Simulation summary

Formula	System	Theory	Remark	0 K thermochemical limit for the reaction [eV]
dissociative ionization of gaseous GaCl₂(NC₄H₈) to GaCl₂⁺ + NC₄H₈ + 2e⁻ by electron impact	ligand: pyrrolidino	ωB97M-V//ωB97X-D3(BJ)	not checked against measurements	11.20
the gas-phase ion-pair formation e⁻ + MgCl(SH) → MgCl⁺ + SH⁻ + e⁻	-	CCSD(T)//ωB97X-D3(BJ)	not checked against measurements	9.00